Computed values

Crystal & System & Theory & Remark & Reactive adsorption energy from the gas (negative if exothermic) [eV] \\
\hline
C2H4 adsorbed on Si(100)-(2×1), with one H on each dimer atom & coverage 0.85 per nm², reacted: C2H5 (with H from the surface, on Si) & ωB97M-V//r2SCAN+rVV10 & not checked against measurements; other products may be lower & -1.64 \\
Sn(NMe2)4 adsorbed on α-cristobalite SiO2(101) with 4.9 Si-CH3 per nm² & coverage 0.61 per nm², reacted: split into SnC7H21N3 (with CH3 from the surface, unbound) and C2H6N (on Si), 1 Sn-N bond opened & rev-vdW-DF2//r2SCAN+rVV10 & not checked against measurements; other products may be lower & -1.46 \\